1. tetragonal Ti2Ir2Au in P4/mbm, Co substitutional on Ir, 1 in 12: DFT (r2SCAN) substitution energy E_sub 1.14 eV
2. L12 VIr3, Pt substitutional on vanadium, 1 in 8: PET-OMat-S (machine-learned potential) substitution energy E_sub 2.40 eV
3. orthorhombic Sr5Pb3F in Fmmm, P substitutional on F, 1 in 4: hybrid DFT (HSE06) (remark: doubtful: a label or description may not fit the structure that was computed) substitution energy E_sub 4.99 eV
4. hexagonal Mg3BN3 in P6_3/mmc, Pd substitutional on Mg (3-fold site), 1 in 24: DFT (r2SCAN) substitution energy E_sub 3.92 eV